Simulation summary

In experiments on Cu2CdSnS4 (I-42m), the band gap is 1.37 eV. Calculations on monoclinic copper cadmium tin sulfide in C2, No. 5 with GW (G0W0@r2SCAN) yield a calculated E_g of 0.40 eV.
With rVV10, we obtain for orthorhombic carbon ditelluride in Cmce, No. 64 (at 4 GPa) an electronic density of states near the Fermi level (within about 0.2 eV) of 0.176 states/eV per atom, a shear modulus (VRH average) of 12.75 GPa and a VRH Young's modulus of 32.61 GPa.
Calculations on tetragonal Pb₂HfNbO₆ in I4mm, No. 107 with HSE12s+SOC yield a calculated E_g of 0.00 eV.
With r2SCAN, we obtain for hexagonal Hf₄MgN₂O in P6̄m2, No. 187 a formation energy of -1.58 eV/atom.
Calculations on monoclinic TiPtRu₂Si₄ in Pm, No. 6 with r2SCAN yield a mean atomic volume of 14.3 Å^3/atom.
Calculations on orthorhombic Pb₅STe₂Se₂ in Imm2, No. 44 (+1.5% [010] uniaxial strain, lateral dimensions fixed) with SCAN+rVV10 yield a calculated minimum direct energy gap of 0.595 eV.
With r2SCAN, we obtain for Mg2Rh3Pt in R-3m (at 2.5 GPa) a mean atomic volume of 15.9 Å^3/atom.
With rev-vdW-DF2, we obtain for Bi2S2Se in R3m a mean atomic volume of 27.0 Å^3/atom.
With SevenNet-0 (machine-learned potential), we obtain for Ru3Ag2Cu2 in I4mm an elastic constant C44 of 40.94 GPa, a Poisson's ratio (Hill) of 0.413, a speed of sound (longitudinal, polycrystalline) of 4.277 km s⁻¹, an isotropic aggregate V_S of 1.644 km s⁻¹ and an elastic Debye temperature θ_D of 228.0 K.
Calculations on PbMgSe2 in Pmmn with DSH yield a calculated E_g of 1.62 eV.
Calculations on cubic FePd₇ in Fm3̄m, No. 225 (+0.75% biaxial strain parallel to (110)) with PBEsol yield a density ρ of 11.54 g/cc, a mean distance to the closest neighbouring atom of 2.705 Å, a shortest center-to-vertex distance in the Fe coordination polyhedron of 2.705 Å, a longest Fe–neighbour distance in the first coordination sphere of 2.744 Å and an out-of-plane strain normal to (110) of -0.679 %.
Calculations on HfSSe in C2/m (at 3 GPa) with vdW-DF2 yield a calculated E_g of 0.43 eV.
Calculations on Ti6CO2 in P-31m with PBEsol yield a formation energy of -1.52 eV/atom.
With r2SCAN, we obtain for TaCr2MnO8 in Cm an electronic density of states near the Fermi level (within about 0.4 eV) of 0.170 states/eV per atom, a spin polarisation of the electronic states near the Fermi level of 100 % and a maximum site-projected spin moment of 2.735 Bohr magnetons.
Calculations on monoclinic Sr₂Bi₂O₂Se₃ in C2/m, No. 12 (-1.5% biaxial strain parallel to (001)) with HSE06 yield a longest Sr–neighbour distance in the first coordination sphere of 2.501 Å and an out-of-plane strain normal to (001) of 0.917 %.
Calculations on monoclinic Mg₃Nb₂O₈ in C2/m, No. 12 (-2% uniaxial deformation along [100]) with r2SCAN yield a lattice constant a of 10.26 Å, a lattice constant b of 6.109 Å, a cell parameter along the c axis of 5.173 Å, a density ρ of 4.231 g/cc, a mean distance to the closest neighbouring atom of 1.902 Å and a shortest center-to-vertex distance in the Mg coordination polyhedron of 2.060 Å.
With B1WC, we obtain for LaInS2 in R-3m a calculated minimum direct energy gap of 2.610 eV.
Calculations on tetragonal TiPt₆Sn in P4/mmm, No. 123 with PBEsol yield a mean atomic volume of 15.5 Å^3/atom.
With MACE-MPA-0 (machine-learned potential), we obtain for tetragonal TiFeBC in P4/nmm, No. 129 (remark: not the ground state; without LO-TO splitting) a highest-frequency Γ mode without LO–TO splitting of 1064 1/cm.
With r2SCAN, we obtain for trigonal Ga₂Al₂NP₃ in P3m1, No. 156 (+1.5% uniaxial deformation along [0001]) a mean atomic volume of 17.9 Å^3/atom.
With vdW-DF, we obtain for rhombohedral Rh₂CuAl₄ in R3̄m, No. 166 an electronic density of states near the Fermi level (within about 0.2 eV) of 0.283 states/eV per atom.
Experimentally, NpP (NaCl type, Fm-3m) has an ordered moment of 1.8 μB (for Np, smaller of two moments in 3+3- structure). With HSE06, we obtain for cubic neptunium monophosphide in Pm3̄m, No. 221 an electronic density of states near the Fermi level (within about 0.2 eV) of 0.668 states/eV per atom, a spin polarisation of the electronic states near the Fermi level of 90.28 % and a maximum site-projected spin moment of 3.729 Bohr magnetons.
With r2SCAN, we obtain for tetragonal Ni₄Te₃SO₄ in I4mm, No. 107 (AFM, alternating (110) planes) a net magnetization of 0.08 Bohr magnetons per atom.
Experiment gives MnAl4 (phase not stated) a formation enthalpy of -0.179 eV/atom (298 K). Calculations on tetragonal MnAl₄ in I4/m, No. 87 with HSE06 (remark: doubtful) yield a formation energy of -0.04 eV/atom.
With SevenNet-0 (machine-learned potential), we obtain for cubic ScLi₄Sn in F4̄3m, No. 216 a frequency of the lowest Γ-point optical mode (negative values denote imaginary frequencies) of 114.9 1/cm.
With HSE06, we obtain for monoclinic Ag₄AlGa₃Se₈ in C2, No. 5 (constrained to the Ag₄AlGa₃S₈ lattice) (remark: doubtful: the cells may differ in a second way, such as a distortion that only some of them made, so their differences needn't come from the stated change) a calculated E_g of 2.10 eV.
With HSE06, we obtain for chalcopyrite silver aluminium selenide (-0.5% uniaxial deformation along [001]) a ⟨ε_⊥⟩ of 0.193 %.
Calculations on rhombohedral Pb₂Zn₂S₃Se in R3m, No. 160 with MACE-MPA-0+D3(BJ) (machine-learned potential) yield a shear modulus (VRH average) of 19.20 GPa, a VRH Young's modulus of 52.92 GPa, an elastic constant C11 of 85.70 GPa, an elastic constant C12 of 66.81 GPa, an elastic constant C13 of 57.19 GPa and an elastic constant C33 of 120.0 GPa.
With PBEsol, we obtain for Ga3Al2PSb4 in R3m (-1.2% uniaxial strain along [11-20]) a mean atomic volume of 27.0 Å^3/atom.
With HSE06, we obtain for Ga2CS in P-4m2 (on the lattice of Al2CS) a calculated E_g of 1.05 eV.
With PBEsol+DMFT, we obtain for monoclinic H₄FeO₂Br₂ in C2/m, No. 12 a maximum PM-phase persistent d-shell moment of 3.848 Bohr magnetons and a maximum equal-time d-shell moment of 3.869 Bohr magnetons.
Calculations on tetragonal MgScBi in P4/nmm, No. 129 with r2SCAN yield a mean atomic volume of 25.5 Å^3/atom.